DFT results

Calculations on Os at the Ti position (OsTi) in antiferrodistortive strontium titanate (charge +1, spin 3/2, about C1 symmetry) with PBEsol on HSE06 geometries (remark: some of the distortion may be the host's own) yield a sum of O atomic spin populations of 1.11 electrons, a sum of Os atomic spin populations of 1.60 electrons, a sum of Sr atomic spin populations of 0.04 electrons and a sum of Ti atomic spin populations of 0.25 electrons.